Relaxed structures from a DFT study of interstitial H near the interface of Si2N2O on Si(001)

They can include metastable forms and reference structures, such as a clean host or a free molecule. Learned potentials proposed many of the starting structures, and made any amorphous part.

A periodic cell (H9N50O25Si161, charge -1), relaxed in r2SCAN:
245
Lattice="11.5491 0 0 0 11.5491 0 -0.0578 0.2343 28.0609" pbc="T T T"
N 11.404 0.25 0.145
O 7.349 7.548 0.102
N 3.607 3.435 0.429
Si 6.609 11.459 0.687
Si 1.461 0.348 0.892
Si 5.894 7.686 0.887
Si 1.388 7.783 0.932
Si 9.771 0.126 0.992
Si 5.232 3.744 0.967
Si 9.787 3.91 0.963
Si 10.531 7.818 1.022
Si 2.167 4.08 1.217
Si 1.956 9.825 2.039
Si 5.888 1.808 2.09
Si 6 9.669 2.137
Si 5.693 5.748 2.195
Si 9.775 5.903 2.189
Si 9.807 9.694 2.255
Si 9.674 2.026 2.359
Si 1.753 2.095 2.424
Si 1.987 6.037 2.414
Si 3.945 9.768 3.391
Si 3.889 1.932 3.487
Si 7.739 5.829 3.461
Si 7.699 1.98 3.591
Si 7.845 9.626 3.58
Si 0.15 9.757 3.623
Si 0.033 5.829 3.698
Si 3.916 5.938 3.701
Si 11.488 2.014 3.816
Si 3.886 0.056 4.896
Si 3.89 3.888 4.884
Si 7.723 3.938 4.9
Si 7.747 7.714 4.934
Si 3.937 7.908 4.935
Si 7.75 11.583 4.927
Si 0.062 7.807 4.982
Si 0.045 0.054 5.064
Si 0.002 3.951 5.085
Si 2.002 0.07 6.333
Si 5.809 0.066 6.27
Si 1.994 3.907 6.304
Si 5.798 3.942 6.26
Si 9.593 3.938 6.344
Si 2.004 7.804 6.309
Si 5.831 7.813 6.319
Si 9.659 7.767 6.322
Si 9.631 11.601 6.348
Si 5.799 2.013 7.616
Si 1.982 5.841 7.632
Si 5.78 5.849 7.639
Si 1.968 2.002 7.672
Si 9.624 2 7.674
Si 9.627 5.847 7.691
Si 1.967 9.707 7.688
Si 5.803 9.73 7.675
Si 9.615 9.686 7.697
Si 0.018 2.009 9.008
Si 3.891 2.027 9.01
Si 7.693 2.01 9.02
Si 0.044 5.812 8.992
Si 3.866 5.823 9.026
Si 7.687 5.835 9.028
Si 0.023 9.701 9.025
Si 3.884 9.721 9.047
Si 7.696 9.726 9.062
Si 0.027 7.735 10.331
Si 3.855 7.756 10.347
Si 0.011 0.099 10.373
Si 3.868 0.129 10.383
Si 7.684 0.121 10.413
Si 0.019 3.909 10.406
Si 3.844 3.909 10.427
Si 7.686 3.907 10.417
Si 7.666 7.766 10.361
Si 9.63 7.734 11.635
Si 9.634 0.11 11.724
Si 1.937 0.172 11.726
Si 5.745 7.723 11.716
Si 1.937 7.764 11.696
Si 5.757 0.133 11.776
Si 1.917 3.903 11.811
Si 5.759 3.882 11.79
Si 9.631 3.894 11.757
Si 9.624 9.659 12.943
Si 9.58 5.862 13.047
Si 1.911 9.749 12.953
Si 5.704 9.679 12.987
Si 5.757 5.812 13.116
Si 1.932 5.872 13.108
Si 9.662 1.986 13.168
Si 1.895 2.003 13.258
Si 5.729 2.013 13.251
Si 7.669 9.545 14.213
Si 3.777 9.702 14.339
Si -0.004 9.818 14.272
Si 11.497 5.986 14.375
Si 7.737 1.943 14.526
Si 3.853 5.803 14.51
Si 7.686 5.784 14.469
Si 3.792 1.988 14.707
Si 11.513 2.037 14.686
Si 7.644 11.379 15.59
Si 7.592 7.75 15.736
Si 3.773 7.805 15.713
Si 11.509 7.983 15.653
Si -0.021 4.178 15.826
Si 7.818 3.893 15.89
Si 3.78 11.452 15.909
Si 11.409 11.49 15.922
Si 3.783 4.002 16.073
Si 9.549 8.22 16.911
Si 5.829 10.692 16.88
Si 1.836 7.857 17.048
Si 5.638 8.196 17.048
Si 5.875 3.676 17.175
Si 1.787 11.094 17.218
Si 9.344 11.113 17.154
Si 9.722 4.419 17.306
Si 1.768 4.642 17.283
O 9.261 1 18.003
N 1.666 6.294 18.022
N 1.867 9.436 17.962
N 9.081 9.592 18.067
N 6.068 2.202 18.242
H 10.061 3.361 18.287
O 5.29 7.29 18.437
O 1.437 3.523 18.482
Si 9.737 6.571 18.458
N 1.86 0.647 18.587
N 6.274 4.705 18.604
Si 6.127 0.502 18.701
N 8.236 7.153 19.118
Si 1.661 2.199 19.365
Si 5.488 5.997 19.395
Si 8.815 1.449 19.475
Si 6.641 3.276 19.459
Si 8.283 8.856 19.482
N 4.82 11.235 19.602
Si 3.263 0.331 19.664
Si 1.095 6.541 19.654
N 10.995 6.995 19.67
Si 1.614 9.432 19.651
N 7.454 0.489 19.881
N 3.32 2.061 19.884
N 8.224 3.018 19.956
N 4.061 5.146 19.972
H 7.917 6.678 19.956
O 6.805 9.401 19.98
O 0.049 9.613 20.05
N 2.088 7.894 20.325
O 10.088 1.159 20.441
Si 4.104 3.429 20.464
N 2.47 10.613 20.569
Si 10.82 8.355 20.735
Si 5.48 10.044 20.745
O 5.665 3.14 20.782
N 1.36 5.279 20.768
O 6.206 6.473 20.834
N 0.773 2.487 20.929
N 9.214 8.787 20.953
Si 2.989 5.489 21.246
N 4.705 8.621 21.429
Si 7.442 0.348 21.597
Si 10.801 2.061 21.579
Si 8.399 3.272 21.666
O 10.015 3.503 21.774
N 3.078 3.802 21.847
Si 1.229 3.915 21.78
Si 3.051 8.163 21.78
N 5.965 11.167 22.007
H 7.655 4.451 22.087
Si 5.891 7.486 22.098
O 11.498 8.106 22.198
Si 2.352 10.793 22.236
N 8.662 10.987 22.341
N 7.991 1.788 22.487
N 3.029 6.605 22.495
Si 8.676 9.301 22.486
O 3.517 0.281 22.567
N 7.185 8.436 22.771
O 1.023 11.443 22.831
N 2.559 9.291 22.978
Si 5.005 0.411 23.164
N 10.7 1.433 23.199
N 5.042 2.128 23.255
H 5.918 2.632 23.271
Si 3.581 2.959 23.33
Si 9.087 0.727 23.412
N 0.781 4.246 23.444
N 5.35 6.47 23.459
H 6.859 8.671 23.709
Si 11.057 8.015 23.759
Si 0.761 1.126 23.856
N 2.156 2.178 23.9
N 9.74 9.132 23.907
O 7.879 5.857 23.979
Si 3.749 6.059 23.98
N 10.468 6.45 23.994
N 3.438 4.383 24.315
Si 11.283 5.05 24.461
Si 6.421 5.929 24.63
Si 2.12 9.348 24.637
Si 1.917 3.705 24.787
N 0.868 8.138 24.829
N 5.163 11.406 24.761
Si 9.169 5.881 24.913
H 1.608 10.648 24.95
N 8.511 11.578 24.911
H 5.014 10.43 24.987
O 6.094 4.408 25.084
N 9.868 4.333 25.157
Si 9.215 10.051 25.279
O 0.572 0.804 25.431
N 3.236 6.8 25.428
O 3.385 9.319 25.728
N 0.785 5.421 25.829
O 6.421 7.05 25.814
Si 1.533 6.94 25.884
N 6.854 1.907 26.032
Si 5.43 0.858 26.1
O 8.073 9.179 26.066
Si 5.847 3.288 26.232
O 10.444 10.528 26.243
N 9.796 1.774 26.342
N 4.451 2.26 26.297
O 8.9 6.689 26.286
Si 8.269 1.023 26.37
N 1.786 3.211 26.412
Si 10.995 0.523 26.542
Si 9.75 3.456 26.627
Si 7.683 7.71 26.616
Si 3.535 7.983 26.672
Si 3.084 2.482 27.277
Si 0.911 4.383 27.318
N 1.984 7.65 27.394
O 5.579 11.468 27.413
O 5.935 4.203 27.566
N 8.57 3.95 27.742
O 4.713 8.082 27.734
H 10.052 8.154 27.669
O 2.545 1.023 27.813
N 10.938 3.91 27.773
H 7.575 4.061 27.794
N 8.194 0.326 28.002

A periodic cell (H9N50O25Si161, charge -1), relaxed in r2SCAN:
245
Lattice="11.5491 0 0 0 11.5491 0 -0.0578 0.2343 28.0609" pbc="T T T"
O 7.118 8.212 0.056
N 11.31 0.233 0.161
N 3.49 3.355 0.366
Si 9.469 3.921 0.651
Si 6.522 11.499 0.686
Si 1.36 0.341 0.896
Si 5.096 3.745 0.911
Si 1.29 7.769 0.892
Si 5.782 7.846 0.867
Si 9.685 0.107 0.979
Si 10.418 7.832 1.019
Si 2.05 4.044 1.117
Si 9.594 5.87 2.041
Si 1.853 9.814 2.037
Si 5.796 1.853 2.101
Si 5.61 5.807 2.095
Si 9.507 2.087 2.222
Si 5.854 9.753 2.193
Si 9.708 9.698 2.269
Si 1.647 2.11 2.401
Si 1.896 5.998 2.352
Si 7.626 5.838 3.413
Si 3.817 9.823 3.434
Si 3.786 1.949 3.477
Si 7.612 2.013 3.579
Si 11.444 5.791 3.583
Si 3.842 5.97 3.626
Si 7.736 9.651 3.584
Si 0.052 9.765 3.62
Si 11.333 2.068 3.728
Si 3.824 3.929 4.837
Si 3.776 0.105 4.915
Si 7.676 0.064 4.916
Si 7.655 3.966 4.877
Si 7.666 7.718 4.9
Si 11.513 7.777 4.912
Si 3.842 7.913 4.904
Si 11.486 0.102 5.007
Si 11.46 3.97 5.04
Si 5.728 3.96 6.232
Si 1.885 0.111 6.315
Si 5.73 0.089 6.256
Si 9.558 0.071 6.336
Si 1.919 3.924 6.252
Si 9.524 3.958 6.326
Si 1.905 7.8 6.267
Si 5.75 7.817 6.287
Si 9.585 7.766 6.291
Si 5.744 2.037 7.604
Si 1.923 5.845 7.609
Si 5.721 5.859 7.629
Si 1.883 9.718 7.65
Si 1.902 2.037 7.656
Si 9.566 2.021 7.664
Si 9.573 5.857 7.685
Si 5.748 9.741 7.653
Si 9.564 9.694 7.679
Si 3.833 2.042 8.992
Si 7.642 2.025 9.01
Si 11.513 2.028 9
Si -0.003 5.815 8.981
Si 3.81 5.831 9.009
Si 7.636 5.847 9.022
Si 3.817 9.729 9.013
Si 7.644 9.735 9.047
Si 11.517 9.705 9.018
Si -0.004 7.736 10.322
Si 3.818 7.768 10.328
Si 3.829 0.141 10.361
Si 7.652 0.133 10.402
Si 11.525 0.11 10.36
Si -0.017 3.918 10.405
Si 3.809 3.92 10.417
Si 7.653 3.917 10.412
Si 7.636 7.777 10.354
Si 9.605 7.738 11.635
Si 9.607 0.116 11.725
Si 1.909 0.172 11.723
Si 5.714 7.734 11.705
Si 1.912 7.768 11.694
Si 5.721 0.137 11.769
Si 1.888 3.909 11.818
Si 5.728 3.891 11.791
Si 9.602 3.905 11.768
Si 9.622 9.664 12.947
Si 1.906 9.749 12.956
Si 5.695 9.684 12.984
Si 5.746 5.823 13.114
Si 1.923 5.88 13.119
Si 9.57 5.87 13.061
Si 9.653 1.989 13.181
Si 1.891 2.003 13.264
Si 5.72 2.018 13.254
Si 7.666 9.549 14.208
Si 3.778 9.698 14.34
Si -0.001 9.825 14.28
Si 11.492 5.994 14.389
Si 7.731 1.943 14.532
Si 3.857 5.801 14.513
Si 7.674 5.782 14.473
Si 3.795 1.99 14.712
Si 11.518 2.039 14.693
Si 7.661 11.371 15.6
Si 3.79 7.802 15.723
Si 7.597 7.753 15.736
Si -0.017 7.996 15.67
Si 0.008 4.189 15.847
Si 7.824 3.894 15.908
Si 3.808 11.442 15.909
Si 11.445 11.489 15.944
Si 3.823 4.004 16.095
Si 9.559 8.215 16.908
Si 5.853 10.694 16.909
Si 1.867 7.857 17.078
Si 5.657 8.173 17.081
Si 5.914 3.674 17.25
Si 9.371 11.116 17.17
Si 9.745 4.415 17.319
Si 1.811 4.637 17.323
Si 1.842 11.095 17.252
O 9.299 1.003 18.006
N 1.707 6.294 18.023
N 1.936 9.435 17.968
N 9.102 9.583 18.046
N 6.111 2.194 18.273
H 10.079 3.342 18.277
O 5.338 7.261 18.45
O 1.499 3.491 18.476
Si 9.778 6.572 18.463
N 1.949 0.647 18.594
N 6.335 4.694 18.647
Si 6.173 0.494 18.743
N 8.268 7.142 19.098
Si 1.743 2.191 19.406
Si 8.871 1.446 19.499
Si 6.672 3.259 19.523
Si 5.522 5.975 19.456
Si 8.309 8.842 19.481
N 11.04 7.029 19.627
N 4.877 11.206 19.618
Si 3.333 0.333 19.71
Si 1.139 6.541 19.685
Si 1.681 9.438 19.675
N 7.518 0.468 19.884
N 3.393 2.045 19.94
H 7.936 6.669 19.935
O 6.829 9.374 19.946
N 8.268 3.003 19.987
N 4.125 5.123 20.001
O 0.095 9.642 19.976
N 2.136 7.897 20.332
O 10.148 1.143 20.444
N 2.531 10.617 20.595
Si 4.139 3.397 20.658
Si 10.863 8.399 20.69
N 1.366 5.294 20.78
Si 5.53 10.005 20.772
N 0.827 2.458 20.917
O 5.729 3.103 20.851
O 6.265 6.466 20.877
N 9.25 8.791 20.925
Si 3.023 5.453 21.259
N 4.75 8.588 21.457
Si 7.519 0.325 21.607
Si 10.871 2.034 21.6
Si 8.462 3.244 21.712
O 10.076 3.466 21.787
Si 1.367 3.864 21.766
Si 3.099 8.118 21.815
N 3.082 3.851 21.874
N 6.052 11.129 22.001
H 7.726 4.423 22.145
O 0.017 8.196 22.135
Si 5.928 7.451 22.171
Si 2.437 10.77 22.272
N 8.747 10.964 22.325
N 8.064 1.749 22.512
N 3.095 6.567 22.525
Si 8.716 9.282 22.48
O 3.636 11.726 22.678
N 7.213 8.453 22.772
O 1.103 11.442 22.827
N 2.589 9.251 22.983
Si 5.142 0.315 23.226
N 10.772 1.395 23.224
Si 9.16 0.671 23.434
N 5.178 2.026 23.403
N 0.822 4.188 23.391
H 6.063 2.51 23.486
N 5.397 6.459 23.58
Si 11.091 8.004 23.677
N 10.537 6.41 23.757
H 6.99 8.599 23.758
Si 0.841 1.083 23.903
O 7.911 6.022 23.865
N 9.774 9.093 23.874
N 2.226 2.118 23.976
Si 3.792 5.987 24.034
Si 3.883 2.607 24.321
Si 11.292 5.028 24.319
N 3.5 4.32 24.451
Si 2.121 9.325 24.625
Si 1.891 3.69 24.684
Si 9.233 5.942 24.742
Si 6.546 5.959 24.721
N 0.851 8.136 24.785
N 5.376 11.327 24.818
N 9.857 4.304 24.935
H 1.616 10.627 24.922
N 8.53 11.479 24.912
H 5.313 10.36 25.102
O 6.513 4.393 25.184
Si 9.231 9.927 25.304
N 3.178 6.779 25.439
O 0.592 0.73 25.469
N 0.687 5.441 25.763
Si 1.463 6.93 25.836
O 3.345 9.308 25.755
N 4.136 2.065 25.988
O 6.546 6.958 25.985
Si 5.406 0.938 26.078
N 6.86 1.898 26.12
O 9.144 6.76 26.091
O 8.198 9.025 26.116
N 9.781 1.703 26.286
N 1.645 3.209 26.345
O 10.467 10.459 26.256
Si 8.252 0.922 26.352
Si 9.744 3.407 26.379
Si 10.977 0.454 26.526
Si 6.86 3.572 26.56
Si 3.436 7.962 26.676
Si 7.837 7.541 26.899
Si 2.951 2.425 27.162
Si 0.778 4.395 27.218
N 8.359 3.846 27.307
N 1.852 7.647 27.362
O 5.431 11.634 27.474
N 10.765 3.972 27.638
O 5.773 4.166 27.555
H 9.933 8.233 27.679
O 2.418 1.009 27.82
O 4.49 8.059 27.846
N 8.127 0.283 28.013
H 8.019 6.474 27.979

A periodic cell (H9N50O25Si161, charge +1), relaxed in r2SCAN:
245
Lattice="11.5491 0 0 0 11.5491 0 -0.0578 0.2343 28.0609" pbc="T T T"
N 11.391 0.25 0.149
O 7.353 7.544 0.107
N 3.595 3.441 0.448
Si 6.589 11.458 0.672
Si 1.446 0.358 0.889
Si 5.895 7.685 0.876
Si 1.392 7.793 0.934
Si 9.759 0.128 0.984
Si 5.225 3.752 0.959
Si 9.778 3.905 0.96
Si 10.523 7.82 1.024
Si 2.144 4.086 1.214
Si 1.948 9.833 2.047
Si 5.881 1.813 2.089
Si 6.001 9.666 2.139
Si 5.683 5.755 2.197
Si 9.769 5.902 2.193
Si 9.803 9.699 2.254
Si 9.662 2.023 2.364
Si 1.738 2.101 2.429
Si 1.979 6.038 2.418
Si 3.938 9.772 3.401
Si 3.879 1.922 3.486
Si 7.732 5.825 3.47
Si 7.689 1.979 3.598
Si 7.841 9.623 3.587
Si 0.141 9.763 3.628
Si 0.026 5.826 3.705
Si 3.908 5.936 3.702
Si 11.475 2.015 3.827
Si 3.881 0.058 4.901
Si 3.888 3.884 4.876
Si 7.718 3.934 4.902
Si 7.745 7.712 4.934
Si 3.927 7.904 4.931
Si 7.747 11.582 4.929
Si 0.053 7.81 4.979
Si 0.039 0.054 5.069
Si -0.007 3.951 5.092
Si 1.996 0.065 6.335
Si 5.805 0.063 6.271
Si 1.992 3.898 6.298
Si 5.791 3.939 6.258
Si 9.585 3.936 6.348
Si 1.995 7.803 6.308
Si 5.824 7.81 6.315
Si 9.654 7.764 6.328
Si 9.626 11.597 6.353
Si 5.797 2.012 7.619
Si 1.984 5.833 7.63
Si 5.773 5.844 7.644
Si 1.967 1.999 7.673
Si 9.616 1.998 7.679
Si 9.623 5.842 7.701
Si 1.962 9.702 7.696
Si 5.803 9.728 7.68
Si 9.612 9.685 7.71
Si 0.015 2.002 9.004
Si 3.887 2.022 9.011
Si 7.688 2.007 9.022
Si 0.046 5.799 8.989
Si 3.863 5.819 9.027
Si 7.681 5.834 9.035
Si 0.021 9.693 9.032
Si 3.881 9.715 9.052
Si 7.69 9.725 9.072
Si 0.028 7.721 10.326
Si 3.855 7.75 10.348
Si 0.007 0.095 10.37
Si 3.867 0.129 10.385
Si 7.68 0.122 10.419
Si 0.018 3.899 10.403
Si 3.843 3.905 10.426
Si 7.681 3.902 10.417
Si 7.662 7.763 10.365
Si 9.63 7.726 11.632
Si 9.633 0.104 11.729
Si 1.932 0.162 11.728
Si 5.742 7.719 11.722
Si 1.936 7.756 11.697
Si 5.75 0.127 11.789
Si 1.913 3.896 11.817
Si 5.755 3.878 11.8
Si 9.628 3.89 11.761
Si 9.628 9.65 12.942
Si 9.577 5.857 13.049
Si 1.909 9.738 12.954
Si 5.703 9.672 12.995
Si 5.756 5.809 13.123
Si 1.927 5.869 13.113
Si 9.661 1.978 13.174
Si 1.895 1.994 13.261
Si 5.729 2.009 13.263
Si 7.674 9.534 14.207
Si 3.772 9.694 14.338
Si -0.004 9.814 14.273
Si 11.489 5.986 14.374
Si 7.74 1.932 14.528
Si 3.851 5.796 14.506
Si 7.686 5.774 14.469
Si 3.788 1.978 14.706
Si 11.514 2.032 14.683
Si 7.649 11.361 15.59
Si 7.595 7.742 15.737
Si 3.767 7.797 15.713
Si 11.508 7.983 15.658
Si -0.027 4.183 15.827
Si 7.817 3.883 15.894
Si 3.779 11.439 15.911
Si 11.41 11.485 15.923
Si 3.782 3.996 16.076
Si 9.546 8.21 16.92
Si 5.831 10.691 16.887
Si 5.637 8.183 17.049
Si 1.834 7.851 17.058
Si 5.876 3.679 17.189
Si 1.786 11.089 17.228
Si 9.344 11.107 17.163
Si 9.721 4.406 17.319
Si 1.76 4.633 17.298
O 9.258 0.998 17.999
N 1.664 6.286 18.021
N 1.866 9.43 17.959
N 9.084 9.583 18.063
N 6.069 2.203 18.237
H 10.073 3.336 18.278
O 5.29 7.287 18.433
O 1.421 3.51 18.479
Si 9.737 6.561 18.468
N 1.859 0.645 18.585
N 6.274 4.706 18.604
Si 6.128 0.503 18.708
N 8.235 7.147 19.114
Si 1.656 2.193 19.375
Si 5.485 5.996 19.403
Si 8.818 1.448 19.476
Si 6.644 3.275 19.462
Si 8.282 8.85 19.487
N 4.821 11.231 19.597
Si 3.264 0.328 19.667
Si 1.095 6.533 19.663
N 10.993 6.987 19.669
Si 1.612 9.426 19.653
N 7.455 0.489 19.878
N 3.32 2.06 19.878
N 8.228 3.019 19.952
N 4.057 5.143 19.97
H 7.911 6.673 19.952
O 6.802 9.398 19.964
O 0.044 9.604 20.038
N 2.086 7.887 20.323
O 10.094 1.156 20.434
Si 4.102 3.426 20.464
N 2.466 10.609 20.564
Si 10.818 8.351 20.737
Si 5.481 10.037 20.744
O 5.665 3.138 20.779
N 1.359 5.271 20.773
O 6.206 6.471 20.834
N 0.777 2.481 20.938
N 9.211 8.782 20.953
Si 2.989 5.484 21.252
N 4.703 8.614 21.423
Si 7.443 0.345 21.597
Si 10.801 2.054 21.581
Si 8.405 3.273 21.668
O 10.022 3.499 21.773
N 3.08 3.796 21.849
Si 1.228 3.911 21.793
Si 3.051 8.158 21.783
N 5.967 11.162 22.004
H 7.66 4.452 22.086
Si 5.888 7.483 22.102
O 11.498 8.107 22.198
Si 2.353 10.79 22.232
N 8.664 10.983 22.34
N 7.995 1.785 22.482
N 3.024 6.6 22.5
Si 8.673 9.298 22.488
O 3.519 0.281 22.55
N 7.179 8.438 22.77
O 1.022 11.433 22.831
N 2.563 9.289 22.976
Si 5.004 0.403 23.16
N 10.7 1.426 23.201
N 5.053 2.12 23.255
H 5.93 2.621 23.262
Si 3.594 2.951 23.325
Si 9.087 0.723 23.411
N 0.786 4.242 23.466
N 5.343 6.47 23.466
H 6.845 8.688 23.701
Si 11.056 8.015 23.76
Si 0.761 1.115 23.856
N 2.167 2.16 23.898
N 9.735 9.128 23.909
O 7.876 5.863 23.978
Si 3.743 6.054 23.987
N 10.47 6.447 23.992
N 3.443 4.372 24.317
Si 11.285 5.055 24.48
Si 6.419 5.93 24.632
Si 2.124 9.352 24.635
Si 1.929 3.674 24.776
N 0.865 8.15 24.832
N 5.145 11.402 24.762
Si 9.168 5.883 24.91
N 8.506 11.575 24.912
H 4.968 10.432 24.994
H 1.634 10.66 24.954
O 6.099 4.406 25.085
N 9.863 4.332 25.162
Si 9.21 10.047 25.28
O 0.568 0.809 25.435
N 3.222 6.788 25.44
O 3.394 9.311 25.723
O 6.416 7.045 25.822
N 0.738 5.46 25.872
Si 1.516 6.955 25.895
N 6.839 1.901 26.039
Si 5.411 0.858 26.095
O 8.07 9.18 26.076
Si 5.84 3.288 26.228
N 4.441 2.266 26.304
O 8.9 6.689 26.287
O 10.435 10.527 26.251
Si 8.256 1.019 26.366
N 9.783 1.77 26.354
N 1.779 3.231 26.412
Si 10.986 0.522 26.538
Si 9.741 3.455 26.628
Si 7.681 7.707 26.614
Si 3.535 7.979 26.669
Si 3.074 2.496 27.28
Si 0.892 4.398 27.313
N 1.981 7.669 27.403
O 5.55 11.467 27.416
O 5.926 4.207 27.564
N 8.56 3.948 27.749
O 4.706 8.08 27.742
H 10.058 8.143 27.668
O 2.532 1.039 27.822
N 10.931 3.893 27.785
H 7.567 4.086 27.785
N 8.176 0.325 28.01

A periodic cell (H9N50O25Si161, charge +1), relaxed in r2SCAN:
245
Lattice="11.5491 0 0 0 11.5491 0 -0.0578 0.2343 28.0609" pbc="T T T"
O 7.349 7.445 0.089
N 11.318 0.224 0.181
N 3.498 3.332 0.357
Si 6.522 11.459 0.683
Si 1.383 0.323 0.895
Si 5.094 3.693 0.933
Si 9.643 3.836 0.873
Si 5.886 7.613 0.866
Si 1.375 7.761 0.913
Si 9.695 0.035 0.987
Si 10.491 7.766 0.986
Si 2.077 4.02 1.151
Si 1.899 9.8 2.042
Si 5.811 1.795 2.102
Si 9.645 5.852 2.127
Si 5.958 9.622 2.104
Si 5.587 5.698 2.194
Si 9.53 1.962 2.301
Si 9.754 9.622 2.256
Si 1.677 2.074 2.413
Si 1.935 5.978 2.373
Si 3.896 9.742 3.384
Si 3.809 1.908 3.49
Si 7.642 5.791 3.46
Si 7.605 1.976 3.607
Si 11.503 5.766 3.63
Si 7.782 9.596 3.573
Si 0.094 9.73 3.617
Si 3.833 5.917 3.704
Si 11.384 2.019 3.767
Si 3.835 3.868 4.877
Si 7.671 3.922 4.912
Si 7.684 7.688 4.921
Si -0.009 7.761 4.935
Si 3.869 7.886 4.924
Si 3.83 11.581 4.887
Si 7.698 11.56 4.916
Si 11.514 0.048 5.026
Si 11.478 3.931 5.066
Si 1.931 0.055 6.303
Si 1.933 3.878 6.282
Si 5.741 3.924 6.26
Si 9.542 3.922 6.349
Si 9.605 7.737 6.307
Si 1.931 7.773 6.285
Si 5.77 7.789 6.308
Si 5.756 11.596 6.261
Si 9.577 11.582 6.342
Si 5.762 1.995 7.616
Si 1.94 5.813 7.62
Si 5.735 5.829 7.645
Si 1.924 1.981 7.66
Si 9.581 1.981 7.675
Si 9.587 5.829 7.698
Si 1.903 9.686 7.667
Si 5.764 9.711 7.67
Si 9.575 9.664 7.693
Si -0.019 1.989 9.002
Si 3.848 2.01 9
Si 7.656 1.996 9.021
Si 0.011 5.789 8.988
Si 3.823 5.806 9.022
Si 7.649 5.824 9.035
Si -0.019 9.681 9.026
Si 3.833 9.704 9.029
Si 7.658 9.712 9.062
Si 0.004 7.712 10.326
Si 3.825 7.743 10.338
Si 3.838 0.116 10.373
Si 7.66 0.109 10.414
Si -0.005 3.888 10.402
Si 3.818 3.893 10.422
Si 7.661 3.892 10.418
Si 7.643 7.755 10.364
Si -0.018 11.633 10.368
Si 9.613 7.72 11.639
Si 9.614 0.099 11.731
Si 1.912 0.157 11.726
Si 5.72 7.716 11.715
Si 1.916 7.751 11.698
Si 5.728 0.12 11.779
Si 1.893 3.89 11.819
Si 5.734 3.873 11.797
Si 9.612 3.885 11.766
Si 9.624 9.648 12.948
Si 1.904 9.735 12.955
Si 5.694 9.669 12.99
Si 5.747 5.807 13.121
Si 1.92 5.864 13.117
Si 9.574 5.852 13.061
Si 9.656 1.975 13.181
Si 1.888 1.99 13.264
Si 5.72 2.004 13.26
Si 7.667 9.536 14.206
Si 3.77 9.695 14.339
Si -0.002 9.821 14.279
Si 11.491 5.987 14.391
Si 7.734 1.934 14.53
Si 3.849 5.797 14.511
Si 7.678 5.769 14.473
Si 3.787 1.983 14.709
Si 11.515 2.036 14.693
Si 7.659 11.363 15.592
Si 7.597 7.744 15.734
Si 3.774 7.801 15.718
Si -0.023 7.994 15.666
Si 7.821 3.883 15.907
Si -0.002 4.186 15.85
Si 3.795 11.441 15.908
Si 11.435 11.491 15.939
Si 3.801 4.001 16.087
Si 9.555 8.218 16.907
Si 5.844 10.689 16.89
Si 1.853 7.869 17.079
Si 5.647 8.177 17.057
Si 5.891 3.672 17.221
Si 9.364 11.117 17.165
Si 9.737 4.414 17.326
Si 1.794 4.646 17.325
Si 1.823 11.108 17.251
O 9.287 1.007 18
N 1.685 6.307 18.029
N 1.903 9.45 17.978
N 9.1 9.588 18.053
N 6.078 2.196 18.262
H 10.081 3.347 18.291
O 5.313 7.274 18.432
O 1.484 3.514 18.497
Si 9.764 6.579 18.462
N 1.926 0.665 18.599
N 6.3 4.695 18.622
Si 6.151 0.498 18.715
N 8.255 7.152 19.093
Si 1.72 2.209 19.414
Si 5.496 5.981 19.416
Si 8.845 1.461 19.479
Si 6.633 3.266 19.502
Si 8.293 8.848 19.473
N 11.014 7.051 19.644
N 4.851 11.218 19.599
Si 3.31 0.35 19.703
Si 1.108 6.561 19.676
Si 1.649 9.462 19.679
N 7.493 0.48 19.871
H 7.913 6.671 19.92
O 6.809 9.386 19.93
N 3.364 2.057 19.965
N 8.235 3.019 19.964
N 4.101 5.143 19.998
O 0.071 9.667 20.026
N 2.097 7.918 20.339
O 10.113 1.173 20.45
N 2.513 10.637 20.605
Si 4.11 3.419 20.657
Si 10.841 8.41 20.713
Si 5.501 10.014 20.735
O 5.702 3.124 20.846
N 1.329 5.319 20.782
O 6.265 6.478 20.827
N 0.801 2.492 20.941
N 9.221 8.792 20.943
Si 2.989 5.479 21.24
N 4.715 8.597 21.43
Si 7.482 0.341 21.584
Si 10.837 2.077 21.587
Si 8.424 3.272 21.674
O 10.035 3.505 21.791
Si 1.333 3.909 21.776
Si 3.062 8.136 21.805
N 3.05 3.883 21.878
N 6.017 11.134 21.985
H 7.68 4.443 22.117
Si 5.898 7.462 22.09
O -0.024 8.208 22.183
Si 2.408 10.784 22.276
N 8.698 10.983 22.344
N 8.024 1.779 22.488
N 3.031 6.588 22.519
Si 8.674 9.299 22.476
N 7.155 8.484 22.747
O 3.597 11.733 22.733
O 1.057 11.42 22.85
N 2.584 9.267 22.989
Si 5.122 0.318 23.213
N 10.739 1.434 23.216
H 6.038 2.543 23.347
Si 9.126 0.727 23.399
N 5.17 2.028 23.393
N 0.805 4.271 23.442
N 5.361 6.391 23.446
H 6.735 8.881 23.589
Si 11.102 8.097 23.74
O 7.932 6.055 23.84
Si 0.796 1.087 23.887
N 10.532 6.516 23.935
N 9.729 9.135 23.914
N 2.194 2.116 23.969
Si 3.756 5.978 23.982
Si 3.872 2.607 24.292
N 3.493 4.313 24.442
Si 11.328 5.124 24.426
Si 6.506 5.98 24.581
Si 2.196 9.377 24.644
Si 1.889 3.671 24.659
Si 9.202 5.951 24.782
N 5.394 11.344 24.815
N 0.872 8.239 24.852
N 8.524 11.579 24.912
N 9.874 4.365 25.009
H 1.794 10.717 24.964
H 5.183 10.4 25.116
O 6.526 4.47 25.2
Si 9.206 10.041 25.275
N 3.196 6.786 25.407
O 0.524 0.744 25.456
O 3.461 9.299 25.737
O 6.415 7.112 25.756
N 0.641 5.565 25.894
Si 1.503 7.005 25.879
N 4.127 2.083 25.974
Si 5.386 0.946 26.077
O 8.082 9.182 26.102
N 6.847 1.935 26.175
O 8.863 6.631 26.238
N 1.624 3.26 26.333
O 10.396 10.5 26.299
Si 8.241 0.955 26.381
N 9.751 1.763 26.387
Si 9.792 3.443 26.425
Si 6.774 3.588 26.543
Si 10.962 0.485 26.563
Si 7.672 7.71 26.59
Si 3.552 7.944 26.647
Si 2.93 2.438 27.143
H 8.374 5.028 27.186
N 8.342 4.005 27.309
Si 0.81 4.447 27.259
N 1.992 7.68 27.395
O 5.43 11.634 27.464
O 5.777 4.248 27.581
H 10.015 8.123 27.635
N 10.781 4.001 27.693
O 4.721 8.012 27.725
O 2.387 1.016 27.774
N 8.127 0.259 28.009
